According to HSE06, MgZnSi2P4 (I-4) has a theoretical bandgap energy of 2.04 eV. According to GAM, monoclinic Sr<sub>5</sub>AgO<sub>6</sub> (C2/m, no. 12) has a near-Fermi-level density of states (DOS, window half-width ≈ 0.4 eV) of 0.424 states/eV per atom. According to TM, Mg4ZrTiO8 (P-1) has an orientationally averaged effective hole mass (harmonic average) of 0.942 m0. At the HSE06 level, monoclinic Ti<sub>2</sub>CPb (C2/m, no. 12) shows a theoretical bandgap energy of 0.00 eV. According to r2SCAN, monoclinic La<sub>2</sub>Co<sub>2</sub>PbGe<sub>3</sub>Si<sub>2</sub> (C2, no. 5) has an average volume per atom of 19.2 Å^3/atom. At the r2SCAN+rVV10 level, the (110) surface of MnCo4 (I4/m) (11.6 Å film) shows a workfunction of 4.60 eV. According to PBEsol, the (001) surface of BaIrO5 (P-1) (13.2 Å film) has a surface energy of 0.40 J m⁻². According to HSE06, the hexagonal RhAl<sub>3</sub> (0001) surface (P6<sub>3</sub>/mmc, no. 194) (7.7 Å film) has a near-Fermi-level density of states (DOS, window half-width ≈ 0.2 eV) of 0.463 states/eV per atom.